Simulation summary

Q: What does DD-RSH-CAM give for a H dopant on a P site in zinc-blende boron phosphide (space group F-43m, cubic)?
A: The distance from the H atom to its nearest neighbour, B (charge +2) is 1.26 Å, the displacement of the H atom from the lattice site (charge +2) is 0.72 Å, the distance from the H atom to its nearest neighbour, B (charge +1) is 1.22 Å, the displacement of the H atom from the lattice site (charge +1) is 0.74 Å, the distance from the H atom to its nearest neighbour, B (charge 0) is 1.19 Å and the displacement of the H atom from the lattice site (charge 0) is 0.87 Å.